Simulation summary

Formula, Functional, Remark, log10 k_f(200 °C) in s⁻¹, log10 k_f(300 °C) in s⁻¹, log10 k_f(400 °C) in s⁻¹, "log10 of the reverse rate coefficient in s⁻¹ per surface site at 300 °C, for unit coverages of the reacting species"
SiHCH2CHCH2(a) → SiCH2CHCH2(a) + H(a) on the Si-terminated (111) face of NiSi2, harmonic transition-state theory on r2SCAN+rVV10//rev-vdW-DF2, the same calculation in rev-vdW-DF2 missed its lab check on barriers, 4.4, 5.9, 7.0, 6.9